## Sc2S [P4/nmm], +1.5% biaxial strain in the (100) plane
WC results
density of states within about 0.2 eV of the Fermi level: 0.849 states/eV per atom